We ran HSE06 on an added Cl atom (bonded to 2 Ga at 2.26 to 2.48 Å with an angle of 120°; 6.4 Å into the amorphous InGaZnO4 from the interface) at an O vacancy with added Cl (charge +1; 6.4 Å into the amorphous InGaZnO4 from the interface) in a stack of amorphous SiO$_{2}$ on an amorphous InGaZnO$_{4}$ substrate (structural model 2) (remark: one small model of the interface; includes a wider rearrangement of the stack) and found that its ground-state IAO charge of Cl is -0.11 e.